First-principles data

r2SCAN+rVV10 with HSE06 band edges predicts that platinum(001)/sodium tantalate (120) has an electron barrier of 1.26 eV.
r2SCAN+rVV10 gives a P6_3/mmc strontium(0001)/C2/m CuAl(001) stack a work of separation of 2.17 J/m², a shortest distance across of 2.93 Å and a contact potential of -1.51 eV.
r2SCAN predicts that largely disordered HfIr in contact with a-Al2O3, interfacial oxygen 7 nm⁻² (remark: a learned potential made the glass) has a work function of the parted electrode of 4.535 eV.
r2SCAN with HSE06 band edges predicts that Cr3Nb in contact with a-Al2O3 (remark: a learned potential made the glass; doubtful) has a hole barrier of 4.39 eV.
r2SCAN+rVV10 gives CuAu(101)/aluminum phosphate (10−12) a spacing of 2.03 Å.
r2SCAN with HSE06 band edges gives hafnium disilicide on a silicon(111) substrate (remark: this method failed its lab check) an electron barrier of 0.47 eV and a hole barrier of 0.65 eV. In experiments on HfSi2 on Si, the Schottky barrier for electrons is 0.53 eV (n-type, highest reported value).
r2SCAN with HSE06 band edges gives diplatinum silicide on a boron arsenide (001) substrate (remark: this method failed a lab check: a barrier's change between two contacts on one III–V crystal; this method failed a lab check: a barrier's change between two nitrides or other such compounds on Si or Ge) an electron barrier of 1.31 eV and a hole barrier of 0.45 eV.
r2SCAN with HSE06 band edges predicts that Pt3Pb in contact with a-Al2O3 (remark: a learned potential made the glass; doubtful) has a hole barrier of 3.655 eV.